First-principles data

| Formula | Symmetry | Functional | E_form [eV per atom] |
|---|---|---|---|
| ordered Hf0.25Ti0.75Si | Pm, #6 | r2SCAN | -0.80 |
| Ca2Pd3SnGe4 | P-4m2, #115 | r2SCAN | -0.58 |
| Fe3Pd2Pt | Cmmm, #65 | r2SCAN | -0.20 |
| Ba6AsP2N | P21/c, #14 | r2SCAN+rVV10 | -1.08 |
| Ag2(SO4)F | C2, #5 | r2SCAN+rVV10 | -1.06 |
| Hf2V3Ni | R-3m, #166 | r2SCAN | -0.17 |
| Rb2KGaSb2 | Ibam, #72 | r2SCAN+rVV10 | -0.54 |
| Cs2RbH3 | I4/mmm | r2SCAN+rVV10 | -0.28 |
| dysprosium formate | R3m, #160 | r2SCAN | -1.55 |
| Mg3GeN | Pm-3m | r2SCAN | -0.52 |
| Cs2SrGeBr6 | Fm-3m | r2SCAN+rVV10 | -1.72 |
| Hf2TiB2 | Immm | r2SCAN | -0.60 |
| BaCa2Ga2 | I4/mmm, #139 | r2SCAN | -0.36 |
| La6Co2Sn | Immm, #71 | r2SCAN | -0.24 |
| TiZnGaAl | Pmmm, #47 | r2SCAN | -0.42 |
| Tl2Cu5Cm3S8 | Cm, #8 | r2SCAN | -1.14 |
| Tl2MnGaSe4 | I-4, #82 | r2SCAN+rVV10 | -0.60 |
| Sc2NbPd9 | P4/mmm | r2SCAN | -0.75 |
| Ta5W4Rh | P4/mmm, #123 | r2SCAN | -0.19 |
| V3Fe5B2 | P4/mbm, #127 | r2SCAN | -0.17 |
| PdAu2In6 | Immm | r2SCAN | -0.38 |
| Ag2MgInTe4 | I-4, #82 | r2SCAN+rVV10 | -0.36 |
| Ti3NbAl2C2 | P3m1, #156 | r2SCAN | -0.76 |
| Li2RhOsO6 | R3, #146 | r2SCAN | -1.41 |
| Na2BaGeTe4 | I-42m, #121 | r2SCAN+rVV10 | -1.00 |
| BaCoTaO5 | C2/c, #15 | r2SCAN+U | -2.64 |
| Mg4HfIn5 | P4/mmm, #123 | r2SCAN | -0.14 |
| Y4NiGa12 | Im-3m, #229 | r2SCAN | -0.59 |
| NiCr2GeO6 | R3 | r2SCAN+U | -2.01 |
| Ce2AcUO8 | Pmmm, #47 | r2SCAN+U | -3.71 |
| Sr4SBr6 | P42/nmc, #137 | r2SCAN+rVV10 | -2.39 |
| TlBi2CuS4 | Cmcm, #63 | r2SCAN+rVV10 | -0.42 |